{"compound": "CaZrO3 (perovskite)", "system": "(111)-oriented film under -2% biaxial strain, space group P21/c, pseudocubic setting with a ≤ b ≤ c", "method": "DFT-LDA", "remark": "the same calculation in PBEsol on the r2SCAN+rVV10 structure missed its lab check", "high-frequency dielectric constant along a": 4.62, "electronic dielectric constant ε_∞ along b": 4.74, "electronic (ion-clamped) permittivity along c": 4.74}
{"compound": "boron-doped TiO2 anatase (2 B in place of titanium and 1 vacant oxygen site in 8 formula units)", "system": "most stable of the configurations tested, unstressed, P1 space group, axes in the ideal anatase setting with a ≤ b", "method": "DFT-LDA", "remark": "the same calculation in PBEsol on the r2SCAN+rVV10 structure missed its lab check; the anatase cell is probably only metastable", "high-frequency dielectric constant along a": 5.70, "electronic dielectric constant ε_∞ along b": 5.60, "electronic (ion-clamped) permittivity along c": 4.59}
{"compound": "rutile TiO2", "system": "(101) film at +1% biaxial strain, space group P21/c, the ideal rutile cell's axes", "method": "DFT-LDA", "remark": "the same calculation in PBEsol on the r2SCAN+rVV10 structure missed its lab check", "high-frequency dielectric constant along a": 7.35, "electronic dielectric constant ε_∞ along b": 7.39, "electronic (ion-clamped) permittivity along c": 8.94}
{"compound": "lanthanum-doped TiO2 anatase (2 La in place of titanium and 1 vacant oxygen site in 24 formula units)", "system": "lowest-energy configuration found, zero stress, space group Pmm2, ideal anatase axes a ≤ b", "method": "DFT-LDA", "remark": "the same calculation in PBEsol on the r2SCAN+rVV10 structure missed its lab check; the anatase cell is partly reconstructed", "high-frequency dielectric constant along a": 6.54, "electronic dielectric constant ε_∞ along b": 6.39, "electronic (ion-clamped) permittivity along c": 6.05}
{"compound": "perovskite SrTiO3 with 1 Hf for Ti in 4 formula units", "system": "(001) film at +2% biaxial strain, space group P1, pseudocubic axes a ≤ b", "method": "DFT (PBEsol)", "remark": "the same calculation in PBEsol on the r2SCAN+rVV10 structure missed its lab check; for one orientation of the dopants", "high-frequency dielectric constant along a": 5.29, "electronic dielectric constant ε_∞ along b": 5.28, "electronic (ion-clamped) permittivity along c": 5.49}
{"compound": "magnesium-doped TiO2 anatase (1 Mg in place of titanium and 1 vacant oxygen site in 8 formula units)", "system": "lowest-energy arrangement identified, unstressed, Cm, a ≤ b in the ideal anatase setting", "method": "DFT-LDA", "remark": "the same calculation in PBEsol on the r2SCAN+rVV10 structure missed its lab check; the anatase cell is probably only metastable", "high-frequency dielectric constant along a": 5.94, "electronic dielectric constant ε_∞ along b": 5.36, "electronic (ion-clamped) permittivity along c": 5.54}
{"compound": "perovskite SrHfO3 with 1 Ga for Hf and 1 interstitial H in 8 formula units", "system": "lowest arrangement found, stress-free, space group P1, pseudocubic axes a ≤ b ≤ c", "method": "DFT (PBEsol)", "remark": "the same calculation in PBEsol on the r2SCAN+rVV10 structure missed its lab check", "high-frequency dielectric constant along a": 4.41, "electronic dielectric constant ε_∞ along b": 4.40, "electronic (ion-clamped) permittivity along c": 4.35}
{"compound": "anatase TiO2 co-doped with 1 Dy substituting for Ti and 1 interstitial H per 8 formula units", "system": "most stable of the configurations tested, unstressed, P1 space group, axes in the ideal anatase setting with a ≤ b", "method": "PBEsol on r2SCAN+rVV10 geometries", "remark": "this method missed its lab check", "high-frequency dielectric constant along a": 5.92, "electronic dielectric constant ε_∞ along b": 6.23, "electronic (ion-clamped) permittivity along c": 5.64}